Simulation summary

DFT (LDA) gives SnAgTlFCl5 (space group No. 44) (remark: doubtful: it includes the strain energy of another functional's geometry) a Tl2SnFCl5–Ag2SnFCl5 mixing energy (I4mm endmembers as reference) of -4.119 meV atom⁻¹.